First-principles data

- wurtzite AlN in P63mc, Sb on N's site, net spin 0 μB at charge +6 and 1 μB at charge +5: HISS (remark: one charge is never the lowest (negative U); an unsure charge correction) generalised configuration coordinate offset ΔQ between the +6 and +5 charge states 2.96 amu^½ Å, maximum atomic displacement between charge states +6 and +5 0.22 Å
- HCOO adsorbed at Ru(0001) with 1.9 nm⁻² of pre-adsorbed chd, 1.59 nm² cell, chd: 1,3-cyclohexadiene: rev-vdW-DF2 (remark: this method missed its lab check on clean surfaces; the clean surface's cell may differ in width) adsorption energy relative to that on the clean surface (positive = destabilized) -0.09 eV
- Y,W-codoped polar orthorhombic HfO2 (Pca2₁) with 6.25% Y and 3.12% W on the cation sites, σ = 0, Hf29Y2WO64 SQS (one configuration), lowest path found for P reversal of 32 f.u., no constraint on the path: HSE06 on r2SCAN+rVV10 geometries calculated energy band gap (at the transition state) 4.50 eV
- BN in F-43m, vanadium incorporated on the boron sublattice, net spin moment: 1 μB for charge +1, 2 μB for charge 0: r2SCAN meta-GGA generalised configuration coordinate offset ΔQ between the +1 and 0 charge states 0.51 amu^½ Å, maximum atomic displacement between charge states +1 and 0 0.05 Å
- low-density amorphous structure of InGaZnO4 at 5.24 grams per cubic centimetre, O atom (neighbours Ga at 1.89 Å (which has 4 O), In at 2.25 Å (5 O), In at 2.29 Å (5 O), In at 2.36 Å (5 O); 2.66 Å from the defect) at an O vacancy (charge +2; the missing O was bonded to 1 In, 1 Ga and 1 Zn; nearest metals In at 2.2 Å, Zn at 2.7 Å, Ga at 2.8 Å, Zn at 3.0 Å and Zn at 3.2 Å): r2SCAN with half a core hole (remark: such values missed their lab check; a learned potential made the glass) O K-edge XANES onset shift (same atom, with defect minus without) -0.26 eV, O K-edge XAS centroid shift vs. the same atom in the defect-free structure -0.16 eV
- amorphous In-Ga mixed oxide with a molar In-to-Ga ratio of 1:2, O atom (bonded to 2 In and 1 Ga; 2.91 Å from the defect) at an O vacancy holding two H (charge +2; as one H on metal and a hydroxyl; the missing O was bonded to 2 In and 1 Ga; nearest metals Ga at 1.9 Å, In at 2.7 Å, Ga at 3.0 Å, Ga at 3.2 Å and In at 3.4 Å): r2SCAN meta-GGA (remark: not checked against measurements; a learned potential made the glass; without the cell's charged background, about 0.2 eV higher per unit of positive charge; with the core hole its sign may differ) initial-state contribution to the O 1s binding energy shift from the average over O atoms in the defect-free film 0.06 eV, O 1s binding energy shift in the initial-state approximation, relative to the same atom without the defect 0.19 eV
- uncovered (110) surface of TiO2 with the rutile structure, ordered monolayer of the amine C6H7N (R-NH2 → RNH2*, R = phenyl), 3.49 molecules per square nanometre, with 2 in the computational cell: rev-vdW-DF2 (remark: this kind of calculation missed its lab check; sensitive to the slab's thickness) molecular layer thickness, taken as the vertical distance from the uncoated surface's top atom to the layer's top atom, H not counted 4.0 Å
- monoclinic HfO2 in P2_1/c, (Ta_Hf + Ba_Hf) complex, most favourable atomic arrangement for each defect charge: HSE06 hybrid DFT (remark: not checked against measurements) V_rel (q = -2, EF = VBM) 17.3 Å³, relaxation volume in charge state -2 with the Fermi level at the conduction band minimum 17.2 Å³
- m-HfO2(-111) fluorinated to 18.3 F per nm², reaction Hf(SCH3)* + 3 F* → Hf vacancy + HfF3(SCH3)(g) at a top Hf atom (originally bonded to 6 F; already out on the surface, 6.3 Å from its lattice site), reconstructed surface, 1.31 nm² cell: ωB97M-V//r2SCAN+rVV10 (remark: not checked against measurements; the surface has many rebuilt forms, and lower ones may exist; the surface is metastable, as it has a lower form) energy required for desorption of the etch product 2.60 eV
- adsorbed Ir(C2H4)2(acac) on the iridium (100) surface, acac: acetylacetonate: optB88-vdW//rev-vdW-DF2 (remark: the same calculation in rev-vdW-DF2 missed its lab check on binding energies) G_ads (harmonic), 10 Pa, 200 °C -1.95 eV, G_ads (harmonic), 10 Pa, 300 °C -1.62 eV, G_ads (harmonic), 10 Pa, 400 °C -1.29 eV
- ordered ZnSe0.25S0.75 in P-43m, point defect Re_Zn, chemically ordered alloy: r2SCAN meta-GGA (remark: this charge state isn't settled) shortest Re–S separation, defect charge 0 2.44 Å, off-centre displacement of the Re atom at charge 0 0.25 Å
- α-Al2O3 in R-3c, La on Al's site next to La on Al's site, charge +1, spin 1/2, about C1 symmetry, nucleus: O with 3 Al at 1.87 to 1.97 Å and 1 La at 2.64 Å, with the most spin: PBEsol on HSE06 geometries Fermi contact hyperfine coupling a_iso of ¹⁷O -33.4 MHz, axial component of the ¹⁷O hyperfine tensor, (A∥ − A_iso)/2 -60.2 MHz, ¹⁷O CQ -4.70 MHz, net unpaired spin inside the atomic Voronoi polyhedron 0.379 electrons
- hydrogen-passivated Si0.5Ge0.5(100)-2×1 surface with a single H bonded to every dimer atom, etch step (*Ge)2(*SiH)Ge• + SF6(g) → (*Ge)2(*SiH)GeF + SF5(g) (the dangling bond taking F from SF6), 1.22 nm² surface cell: HSE06-D3(BJ)//r2SCAN+rVV10 (remark: its k-points omit Γ, so the gap may be too wide; one random arrangement of the alloy) bottom of the slab's unoccupied states relative to vacuum at the end of the step, with any evolved gas removed -3.56 eV
- β-Si3N4 in P6_3/m, point defect Rh_Si, direction-averaged, defect charge +1, carrier-phonon scattering not included: HSE06 (partly with r2SCAN force constants) + T-matrix and Boltzmann transport (remark: the same calculation in r2SCAN missed its lab check on dopants that give free carriers; the defect's scattering is probably a little low; may not be converged in the phonon mesh; this method makes the pure crystal's conductivity far too high) lattice contribution to the thermal conductivity at 300 K with 1 × 10¹⁷ defects per cm³ 203 W/(m·K), κL at 300 K with 1 × 10¹⁸ defects/cm³ 193 W/(m·K), κph (T = 300 K, n_def = 1 × 10¹⁹ cm⁻³) 142 W/(m·K), kph (300 K, defect conc. 1e20 cm⁻³) 62.4 W/(m·K)
- N_O+H near the a-SiO2/a-InGaZnO4 interface (model 2), 6.4 Å into the a-InGaZnO4 from interface 1: HSE06 hybrid DFT (remark: one site in one model; its depth differs with its charge) spin-only total magnetic moment of the supercell, charge state 0 0.00 μB
- reaction Al(Me-amd)* → Al* + Me-amd* on Al-terminated Ni2Al3(10-11), Me-amd: N,N'-dimethylacetamidinate: optB88-vdW//rev-vdW-DF2 (remark: the same calculation in rev-vdW-DF2 missed its lab check) Ea from the adsorbed reactant 0.63 eV